Simulation summary

[r2SCAN] an O vacancy with added 2 F near the interface of amorphous SiO2 on amorphous InGaZnO4 (model 2), 3.2 Å into the amorphous InGaZnO4 from interface 1 (remark: one site in one model; a nearby site is lower; a lower state of another sort isn't counted; a lower structure may be missing; includes a wider rearrangement of the stack; not checked against measurements): binding energy (positive if bound) relative to 2 separate atoms of interstitial F 7.0 Å into the amorphous InGaZnO4 (Fermi level at the VBM of amorphous InGaZnO4) = 2.34 eV, binding energy (positive if bound) relative to 2 separate atoms of interstitial F 7.0 Å into the amorphous InGaZnO4 (Fermi level at mid-gap of amorphous InGaZnO4) = 3.43 eV